| formula | case | theory | remark | shortest N–Rh bond length between adsorbate and surface [Å] | d(N–H) in the adsorbate [Å] | N–N bond distance in the adsorbate [Å] |
|---|---|---|---|---|---|---|
| adsorbed NH₂NH on Rh(211) with preadsorbed CH₂CHCH₂ at 2.8 per nm² | lateral cell area: 1.07 nm² | rev-vdW-DF2 | the layer rearranges into a higher form than its reference, and a lower one may exist | 2.08 | 1.03 | 1.46 |